Computed values

When monoclinic Li4Y3VO8 (C2, #5) is calculated with r2SCAN+U, the largest atomic magnetic moment is 1.56 μ_B, the saturation magnetic polarisation Js is 0.00 T and the FM stabilisation energy against the most favourable competing order is -2 meV per magnetic atom.

When rhombohedral Cu3Cr3Te8 (R-3m, #166) is calculated with DFT-r2SCAN, the largest atomic magnetic moment is 3.06 μ_B, the saturation magnetic polarisation Js is 0.00 T, the absolute spin polarisation at the Fermi level is 0.00 % and the FM stabilisation energy against the most favourable competing order is -14 meV per magnetic atom.